First-principles data

crystal & symmetry & method & reflectance dip wavelength [nm] & R at the reflectance dip [%] \\
\hline
TiNbMoMn & F-43m, cubic & DFT (r2SCAN) & 450 & 52 \\
Ba2Pt4Ge3Sb & P-4m2 & DFT (r2SCAN) & 660 & 56 \\
CaY4Rh5 & P4/mmm, tetragonal & DFT (r2SCAN) & 450 & 33 \\
CaAu3In3 & Pmmn, orthorhombic & DFT (r2SCAN) & 530 & 59 \\
Zr2NiPtCu2In2 & P-4m2, tetragonal & DFT (r2SCAN) & 510 & 42 \\
SrMgCu4 & F-43m & DFT (r2SCAN) & 390 & 39 \\
Nb4ZnGeC2 & P-6m2 & DFT (r2SCAN) & 480 & 45 \\
CaAgAs & P-62m & DFT (r2SCAN) & 650 & 36 \\
La4Mg3Ni2 & P2/m & DFT (r2SCAN) & 400 & 47 \\
Zr3Al3N & Fd-3m, cubic & DFT (r2SCAN) & 670 & 45 \\
Mg4Ag5Sn & P4/mmm & DFT (r2SCAN) & 670 & 74 \\
BaSr2 & R-3m, rhombohedral & DFT (r2SCAN) & 570 & 51 \\